Compound & System & Functional & Remark & Result \\
\hline
α-cristobalite SiO2(101) surface with a single-silanol density of 4.9 nm⁻² & reaction O-GaEt2* + H2O + H2O → O-GaEt(OH)* + C2H6 + H2O (co-reactant's ligand exchange; following O-H* + GaEt3 → O-GaEt2* + C2H6; the grafted Ga is bonded to one O and one OH of the surface), in-plane supercell area 1.63 nm² & transition-state theory on HSE06-D3(BJ)//r2SCAN+rVV10 & r2SCAN+rVV10 missed its lab check on barriers & log10 of the surface reaction rate constant in s⁻¹, starting from the adsorbed state, at 100 °C -1.6; log10 of the surface reaction rate constant in s⁻¹, starting from the adsorbed state, at 200 °C 1.3; log10 of the surface reaction rate constant in s⁻¹, starting from the adsorbed state, at 300 °C 3.2; log10 of the surface reaction rate constant in s⁻¹, starting from the adsorbed state, at 400 °C 4.6 \\
H-covered Si0.5Ge0.5(001)-2×1, strained to the lattice of Si (−2.0%) & reaction H* + H* → H2(g) (recombinative desorption) at neighbouring atoms of two dimers in one row (Si-H and Si-H), 2.36 nm² cell & transition-state theory on HSE06-D3(BJ)//r2SCAN+rVV10 & r2SCAN+rVV10 missed its lab check on barriers; one random arrangement of the alloy & log10 of the rate constant in s⁻¹ at 400 °C -3.0; log10 of the rate constant in s⁻¹ at 600 °C 1.0; log10 of the rate constant in s⁻¹ at 800 °C 3.5; log10 of the rate constant in s⁻¹ at 1000 °C 5.3 \\
otherwise H-passivated Si(110) surface & reaction CH3* + H* → CH4(g) (recombinative desorption) at two top atoms that surface each other across a trough (Si-CH3 and Si-H), in-plane supercell area 1.25 nm² & transition-state theory on HSE06-D3(BJ)//r2SCAN+rVV10 with a ωB97M-V cluster correction & r2SCAN+rVV10 missed its lab check on barriers & log10 of the rate constant in s⁻¹ from the start of the path at 400 °C -10.5; log10 of the rate constant in s⁻¹ from the start of the path at 600 °C -5.1; log10 of the rate constant in s⁻¹ from the start of the path at 800 °C -1.6; log10 of the rate constant in s⁻¹ from the start of the path at 1000 °C 0.7 \\
β-Si3N4(0001) with 6.0 surface NH2 and 6.0 surface NH species per square nanometre & reaction N-SiH2Cl* + NH3 → N-SiH2(NH2)* + HCl (co-reactant's ligand exchange; following N-H* + SiH2Cl2 → N-SiH2Cl* + HCl; the grafted Si is bonded to one NH of the surface), in-plane supercell area 1.50 nm² & transition-state theory on ωB97M-V//r2SCAN+rVV10 with a CCSD(T) cluster correction & r2SCAN+rVV10 missed its lab check on barriers; the products lie above the transition state & log10 of the surface reaction rate constant in s⁻¹, starting from the adsorbed state, at 300 °C 7.0; log10 of the surface reaction rate constant in s⁻¹, starting from the adsorbed state, at 400 °C 7.7 \\
clean GaN(10-10) surface & reaction Zn (adatom) + Ga (top layer) → Zn (top layer) + Ga (adatom) (an adatom's exchange into the top layer), in-plane supercell area 1.32 nm² & transition-state theory on HSE06-D3(BJ)//r2SCAN+rVV10 & not checked against measurements & log10 of the rate constant in s⁻¹ at 700 °C 6.3; log10 of the rate constant in s⁻¹ at 900 °C 7.5; log10 of the rate constant in s⁻¹ at 1100 °C 8.2 \\